First-principles data

N replacing S in stannite Cu2HgGeS4 was studied in r2SCAN with HSE06 band edges, where its unpaired electrons (charge 0) equals 1 and its unpaired electrons (charge -1) equals 0.00.
Be replacing B in lithium metaborate (space group I-42d, no. 122) was studied in r2SCAN with HSE06 band edges, where its unpaired electrons (charge +1) equals 0.00, its unpaired electrons (charge 0) equals 1 and its unpaired electrons (charge -1) equals 0.00.
Within r2SCAN with HSE06 band edges, Li replacing Ca in Ca4Ta2O9 (space group P2_1/c, no. 14) (crystallographic site 4e, x/a = 0.38, y/b = 0.02, z/c = 0.07) (remark: further charges may be stable) is found to have a unpaired electrons (charge +1) of 0.00, a unpaired electrons (charge 0) of 1 and a unpaired electrons (charge -1) of 0.00.
Within r2SCAN with HSE06 band edges, a Pt self-interstitial in MgPdPt2O6 (space group Cmmm, no. 65) (remark: further charges may be stable) is found to have a unpaired electrons (charge +2) of 0.00 and a unpaired electrons (charge +1) of 1.